DFT results

r2SCAN on r2SCAN+rVV10 geometries predicts that a surface Ru atom (bonded to 9 Ru, and to C of the adsorbate; level with the adsorbate-free surface's top heavy atom) beside intact adsorbed CF3COOH on pristine ruthenium (0001) substrate (areal coverage of 0.99 per square nanometer) has an atoms-in-molecules (AIM) charge on Ru in the ground state of 0.08 e and a final-state Bader charge of Ru, including the core-hole charge of -0.24 e.